First-principles data

Crystal; Space group; Case; Theory; Remark; IP [eV]
Ga6SeS5; Cm; sheet, 2 layers; PBE+D3(BJ); doubtful; 5.96
MgO6Sn5; -; nanosheet; r²SCAN; doubtful; 5.70
AgIO4; I-42m, no. 121; (100) surface, 13.0 Å thick film; HSE; doubtful: the step to a band edge, which was taken from another method's bands, may not hold here; 7.68
Pt3S2Se3Te; -; nanosheet; GGA-PBEsol; -; 5.70
lautite (CuAsS); Pnma; (010) surface, 5.7 Å film; GGA-PBE; -; 4.94
3R-MoSSe; R3m, no. 160; nanosheet, N = 4 layers; LDA; doubtful; 5.81
ilmenite-type LiNbO3; R-3; (10-11) surface, 13.0 Å film; HSE06@PBE; -; 8.59
GaInS3; R3c, no. 161; (11-20) surface, 12.7 Å thick film; GGA-PBEsol; -; 6.60